PBE run on NbCrO₄ in Cmmm, no. 65 finished: density of states within about 0.2 eV of the Fermi energy = 0.158 states/eV per atom, spin polarisation in the vicinity of the Fermi level = 92.77 %, largest local magnetic moment (spin contribution) = 2.326 μ_B